Simulation summary

Li3Sc2AlS6 in C2/m / DFT-r2SCAN / quadrupole coupling size (Al) 1.09 MHz / highest NQR line (Al) 0.318 MHz